r2SCAN run on bixbyite diindium trioxide (Ia-3), O-site H, charge state +1 (remark: rough, as an atom is too loosely held to be harmonic) finished: bond-stretching force constant k between H and its nearest In neighbor = 0.8 eV/Å², bond-stretching force constant between hydrogen and its 2nd closest indium atom = -0.1 eV/Å², H–In stretching force constant for the 3rd nearest In atom = -0.5 eV/Å², bond-stretching force constant k between H and its 4th closest In atom = -0.9 eV/Å²